DFT results

With r2SCAN meta-GGA, we obtain for oxygen vacancy near the a-Al2O3/a-InGaZn4O7 interface (6.4 Å into the amorphous InGaZn4O7 from interface 1, at a site bonded to 1 Ga + 1 In + 2 Zn) (remark: one site in one model; shallow levels aren't counted; a lower structure may be missing) a stable charge with the Fermi level at the VBM of amorphous InGaZn4O7 of 2 e and a stable charge with the Fermi level at the CBM of amorphous InGaZn4O7 of 0.00 e.
With HISS, we obtain for oxygen-vacancy–hydrogen complex near the interface of an amorphous HfO2 film on amorphous InGaZn4O7 (1.8 Å into the amorphous InGaZn4O7 from interface 1) (remark: one site in one model; shallow levels aren't counted; the passivant doesn't stay bonded at the defect; includes a wider rearrangement of the stack) a stable charge with the Fermi level at the VBM of amorphous InGaZn4O7 of 3 e and a stable charge with the Fermi level at the CBM of amorphous InGaZn4O7 of 1 e.